orthorhombic AuGa (Pnma) was studied in PBE, where its formation energy equals -0.24 eV per atom.
Within PW91, monoclinic Ge₂BiSb₃Te₈ (Cm) (remark: doubtful: it includes the strain energy of another functional's geometry) is found to have a formation energy of -0.03 eV per atom.
Within r²SCAN, VO₂(B) (C2/m) (remark: doubtful: it includes the strain energy of another functional's geometry) is found to have a formation energy of -2.63 eV per atom. As measured, V2O4 (α, P21/c) has a formation enthalpy of -341.1 kcal/mol (298 K).
Within PBEsol, tetragonal SrPd₂Ge₂ (I4/mmm) is found to have a formation energy of -0.73 eV per atom.